Computed values

| compound | symmetry | case | functional | remark | result |
|---|---|---|---|---|---|
| C3NbTa2 | P-3m1 | - | DFT (PBEsol) | - | DOS within ~0.2 eV of EF 0.318 states/eV per atom |
| MgO5TiZr | Cm | neutral zirconium vacancy (V_Zr) (site 2 of 2), 48-atom cell | DD-r2SCANH | doubtful | calculated largest eigenvalue gap in the neighborhood of the Fermi level 3.526 eV |
| Hf2NiPtSi2 (11-20) surface | R3m | 4.2 Å film | HSE12s | - | valence band maximum below the vacuum level 3.90 eV |
| Heusler Ni2MnSn | Fm-3m | (110) surface, 4.2 Å film | DFT (PBEsol) | - | DOS within ~0.2 eV of EF 0.788 states/eV per atom; near-EF spin polarization -18.49 %; maximum local spin moment 3.691 μB |
| Co3Pt (100) surface | I4/mmm | 7.2 Å film | HSEsol | doubtful: the cells may be in different spin or electronic states, so their differences needn't come from the stated change | work function 4.55 eV |
| MgIr2O6 | P42/mnm | (001) surface, 4.6 Å film | DFT-LDA | - | work function 5.60 eV |
| AuLaS2 (001) surface | Pmma | 17.3 Å film | r2SCAN meta-GGA | - | specific surface energy 0.32 J m⁻² |
| La2NaO6Ta | R3 | - | r2SCAN meta-GGA | - | calculated largest eigenvalue gap in the neighborhood of the Fermi level 4.714 eV; calculated HOMO-LUMO gap 4.714 eV |